{"compound": "olivine lithium manganese arsenate", "system": "[001] axis strained uniaxially by +1%", "method": "HSE06 hybrid DFT", "remark": "not the ground state", "total magnetic moment per atom [μ_B/atom]": 0.71}
{"compound": "SnPbSr2F8", "space_group": "P4mm", "method": "PBE+D3(BJ)", "direction-averaged hole mass mh (harmonic mean) [m0]": 2.243}
{"compound": "Ti2SrSnO6", "space_group": "P4mm", "method": "DFT (PBE)", "direction-averaged hole mass mh (harmonic mean) [m0]": 0.689}
{"compound": "GeSc2SeTe3", "space_group": "Imm2", "system": "at 1 GPa", "method": "r2SCAN meta-GGA", "cell length a [angstrom]": 5.749, "cell length b [angstrom]": 5.778, "c-axis length [angstrom]": 11.56, "theoretical density [g/cm^3]": 5.399, "average distance from each atom to its closest neighbor [angstrom]": 2.809, "shortest Se–neighbor distance in the first coordination shell [angstrom]": 2.679}
{"compound": "ScLuTi2O6", "space_group": "P-3m1", "system": "at 5 GPa", "method": "DFT (PBEsol)", "N(E) within ~0.2 eV of EF [states/eV per atom]": 0.437, "spin polarization near the Fermi level [%]": 46.45, "max. atomic spin moment ms [Bohr magnetons]": 0.392}
{"compound": "ordered Sn0.5Ge0.5Te", "space_group": "Imma", "method": "PET-OMAD-S (machine-learned potential)", "formation energy from the elements [eV/atom]": -0.18}
{"compound": "ScBiMn2O6", "space_group": "R3", "method": "PBE+U", "atomic volume [Å3/atom]": 12.2}
{"compound": "ZrSnCaSrO6", "space_group": "F-43m", "method": "MACE-MPA-0 (machine-learned potential)", "formation energy from the elements [eV/atom]": -2.81}
{"compound": "Ga7P6As", "space_group": "R3m", "system": "+6.75% shear strain between [0001] and [1-100]", "method": "DFT (PBE)", "electron effective mass [m0]": 0.18}
{"compound": "Al2Ga3ScN6", "space_group": "P3m1", "system": "at p = 4 GPa", "method": "HSE03", "calculated lowest direct bandgap [eV]": 3.653}
{"compound": "WTa", "space_group": "R-3m", "method": "EAM (force field)", "atomic volume [Å3/atom]": 17.5}
{"compound": "ordered Sc0.25Ga0.75N", "space_group": "P-6m2", "method": "PET-OMat-S (machine-learned potential)", "atomic volume [Å3/atom]": 12.0}
{"compound": "Pd3IrSi4", "space_group": "Pm", "system": "+3% [001] uniaxial strain, lateral dimensions fixed", "method": "DFT (PBE)", "N(E) within ~0.2 eV of EF [states/eV per atom]": 0.256, "E(ε) − E(0) [meV/atom]": 10.36, "uniaxial normal stress (compression negative) [GPa]": 7.193}
{"compound": "Hf3WC4", "space_group": "R-3m", "method": "DFT (PBE)", "N(E) within ~0.2 eV of EF [states/eV per atom]": 0.214}
{"compound": "MgLaScO4", "space_group": "I4mm", "system": "at 8 GPa", "method": "DFT (PBEsol)", "relative volume change [%]": -5.050}
{"compound": "Ga2SrAs2", "space_group": "P2_1/c", "method": "DFT (PBEsol)", "formation energy from the elements [eV/atom]": -0.61}
{"compound": "Cd3Mg3S5Se", "space_group": "Pmm2", "method": "DFT (PBEsol)", "remark": "doubtful", "direction-averaged hole mass mh (harmonic mean) [m0]": 0.897}
{"compound": "HfWTe8", "space_group": "P422", "method": "DFT (PBEsol)", "N(E) within ~0.2 eV of EF [states/eV per atom]": 0.307}
{"compound": "Zr2AsO", "space_group": "R-3m", "system": "at 7.5 GPa", "method": "DFT (PBEsol)", "cell length a [angstrom]": 3.449, "c-axis length [angstrom]": 17.42, "theoretical density [g/cm^3]": 7.588, "average distance from each atom to its closest neighbor [angstrom]": 2.382, "mean bond length between the As site and its 6 nearest neighbours [angstrom]": 2.674}
{"compound": "HfOTe", "space_group": "P3m1", "method": "DFT-LDA", "N(E) within ~0.2 eV of EF [states/eV per atom]": 0.281, "average Fermi velocity [10⁵ m/s]": 3.242}
{"compound": "ordered CdS0.75Se0.25", "space_group": "Cm", "system": "under biaxial strain of -1.5% in the (001) plane", "method": "HSE06@PBE", "calculated lowest direct bandgap [eV]": 1.703}
{"compound": "Hf2SrBaO6", "space_group": "P4/mmm", "system": "under biaxial strain of +1.5% in the (001) plane", "method": "r2SCAN meta-GGA", "remark": "doubtful", "E(ε) − E(0) [meV/atom]": 7.337}
{"compound": "Ge9Si5", "space_group": "R3m", "system": "under biaxial strain of +1.6% in the (0001) plane", "method": "DFT (PBEsol)", "cell length a [angstrom]": 4.007, "c-axis length [angstrom]": 67.15, "theoretical density [g/cm^3]": 4.236, "average distance from each atom to its closest neighbor [angstrom]": 2.414, "shortest Si–neighbor distance in the first coordination shell [angstrom]": 2.344, "largest Si–ligand distance in the first coordination shell [angstrom]": 2.437}
{"compound": "Au2PdInSn4", "space_group": "P2/m", "system": "+1.5% biaxial strain in the (001) plane, other dimensions held", "method": "r2SCAN meta-GGA", "N(E) within ~0.2 eV of EF [states/eV per atom]": 0.415, "E(ε) − E(0) [meV/atom]": 4.962, "mean in-plane stress (negative in compression) [GPa]": 2.223}